DFT results

When the oxygen-bridged silicon dimer with NC– (left) and –OH (right) terminations at a strain of +0.5% is calculated with Quantum ESPRESSO (PBE, equivalent core), the N 1s CLS is -1.29 eV, the Si 2p chemical shift for the left atom is 1.63 eV and the Si(2p) core-electron binding energy shift at the right atom is 1.64 eV.